DFT results

Q: What does r²SCAN on r²SCAN+rVV10 geometries give for an isolated slab with 6 metal-atom layers built from bulk P21/c ZrO2 in the (-111) orientation (Zr-site Sm doping in the outermost metal layer, 2 Sm and 1 vacant O site per 44 Å² of film, uncapped) (remark: the same calculation in r2SCAN+rVV10 missed its lab check)?
A: The segregation energy from the film center, negative if favorable is -1.134 eV per Sm.